Calculated properties

Q: What does r2SCAN+rVV10 on rev-vdW-DF2 geometries give for an ordered monolayer of C6H6O (R-OH → RO* + H*, R = phenyl, H* on a surface anion) on uncoated rutile-phase TiO2(110) (3.49 molecules/nm², 2 per cell) (remark: this kind of calculation missed its lab check; sensitive to the slab's thickness; such changes were mostly too negative)?
A: The work function shift ΔΦ on coating (vacuum-level step, excluding band bending) is -1.00 eV.

Task: estimate the rev-vdW-DF2 result for an ordered monolayer of the phosphonic acid C8H19O3P (R-PO(OH)2 → RPO3* + H2, R = octyl) on clean Ir(111) (4.49 molecules/nm², 2 per cell) (remark: this kind of calculation missed its lab check; such changes were mostly too negative).
Answer: ΔΦ -1.86 eV

Task: estimate the rev-vdW-DF2 result for an ordered monolayer of the phosphonic acid C18H39O3P (R-PO(OH)2 → RPO3* + H2, R = octadecyl) on clean Ni(111) (3.21 molecules/nm², 1 per cell) (remark: this kind of calculation missed its lab check; such changes were mostly too negative).
Answer: ΔΦ -0.93 eV

Task: estimate the rev-vdW-DF2 result for an ordered monolayer of the carboxylic acid C5H10O2 (R-COOH → RCOO* + H*, R = butyl, H* on a surface anion) on bare MgO(100) (3.79 molecules per nm², 1 per cell) (remark: this kind of calculation missed its lab check; such changes were mostly too negative).
Answer: work function shift ΔΦ on coating (vacuum-level step, excluding band bending) 0.88 eV

Q: What does r2SCAN+rVV10 on rev-vdW-DF2 geometries give for an ordered monolayer of the carboxylic acid C11H5F17O2 (R-COOH → RCOO* + ½ H2, R = 1H,1H,2H,2H-perfluorodecyl) on clean Pt(111) (2.5 molecules/nm², 1 per cell) (remark: this kind of calculation missed its lab check; such changes were mostly too negative)?
A: The ΔΦ is 0.02 eV.

Task: estimate the optB88-vdW on rev-vdW-DF2 geometries result for an ordered monolayer of the phosphonic acid C18H39O3P (R-PO(OH)2 → RPO3H* + ½ H2, R = octadecyl) on clean Co(0001) (3.17 molecules/nm², 1 per cell) (remark: this kind of calculation missed its lab check; such changes were mostly too negative; noisy by about 0.05 eV).
Answer: ΔΦ -1.04 eV

Q: What does r2SCAN+rVV10 on rev-vdW-DF2 geometries give for an ordered monolayer of the phosphonic acid C11H25O4P (R-PO(OH)2 → RPO3H* + H*, R = 11-hydroxyundecyl, H* on a surface anion) on bare monoclinic ZrO2(-111) (2.25 molecules per nm², 1 per cell) (remark: this kind of calculation missed its lab check; such changes were mostly too negative; protons moved, so the layer isn't quite the equation's product)?
A: The work function shift ΔΦ on coating (vacuum-level step, excluding band bending) is -0.33 eV.

Q: What does optB88-vdW on rev-vdW-DF2 geometries give for an ordered monolayer of the carboxylic acid C12H24O2 (R-COOH → RCOO* + ½ H2, R = undecyl) on clean Al(111) (4.84 molecules/nm², 1 per cell) (remark: this kind of calculation missed its lab check; such changes were mostly too negative; noisy by about 0.05 eV; a thicker slab binds a little more weakly)?
A: The ΔΦ is -1.64 eV.

Task: estimate the rev-vdW-DF2 result for an ordered monolayer of the thiol C10H5F17S (R-SH → RS* + H*, R = 1H,1H,2H,2H-perfluorodecyl, H* on a surface anion) on bare tetragonal SrTiO3(001), TiO2-ended (1.65 molecules per nm², 1 per cell) (remark: this kind of calculation missed its lab check; such changes were mostly too negative).
Answer: work function shift ΔΦ on coating (vacuum-level step, excluding band bending) 0.22 eV

Q: What does rev-vdW-DF2 give for an ordered monolayer of the aminosilane C22H49NSi (O-H* + R-SiMe2(NMe2) → O-SiMe2R* + HNMe2, R = octadecyl) on hydroxylated rutile SnO2(110), with 4.7 terminal OH and 4.7 bridging OH per nm² (2.33 molecules/nm², 1 per cell) (remark: this kind of calculation missed its lab check; sensitive to the slab's thickness; such changes were mostly too negative)?
A: The work function shift ΔΦ on coating (vacuum-level step, excluding band bending) is -0.22 eV.

Q: What does rev-vdW-DF2 give for an ordered monolayer of the carboxylic acid C12H24O3 (R-COOH → RCOO* + ½ H2, R = 11-hydroxyundecyl) on clean Mo(110) (4.77 molecules/nm², 1 per cell) (remark: this kind of calculation missed its lab check; such changes were mostly too negative; a carboxylate has bent over, and binds through its carbon too)?
A: The ΔΦ is -0.31 eV.

Task: estimate the optB88-vdW on rev-vdW-DF2 geometries result for an ordered monolayer of the carboxylic acid C5H10O2 (R-COOH → RCOO* + ½ H2, R = butyl) on clean Ru(10-10) (3.49 molecules/nm², 2 per cell) (remark: this kind of calculation missed its lab check; such changes were mostly too negative; noisy by about 0.05 eV).
Answer: ΔΦ -1.25 eV

Task: estimate the BEEF-vdW on rev-vdW-DF2 geometries result for an ordered monolayer of the sulfonic acid C12H26O3S (R-SO3H → RSO3* + H*, R = dodecyl, H* on a surface anion) on bare rutile GeO2(110) (4.2 molecules per nm², 3 per cell) (remark: this kind of calculation missed its lab check; sensitive to the slab's thickness; such changes were mostly too negative; not every molecule is bonded to the surface).
Answer: work function shift ΔΦ on coating (vacuum-level step, excluding band bending) -1.08 eV